Computed values

We ran PBEsol ΔSCF on r²SCAN+rVV10 geometries on a surface Ru atom (bonded to H and 9 Ru, and to C of the adsorbate; level with the adsorbate-free surface's top heavy atom) beside reacted 3-hexyne (turned into C6H11 (with H from the slab, on H and Ru)) on H-covered Ru(0001) (θ = 1 ML, fcc sites) (coverage 0.99 per nm²) (remark: its lab check passed, but had no case like this; other products may be lower) and found that its Ru 3d5/2 XPS peak position on a Fermi-referenced binding-energy scale calibrated with one measured line is 279.78 eV and its Ru 3d5/2 relative binding energy (substrate line set to zero) is -0.21 eV.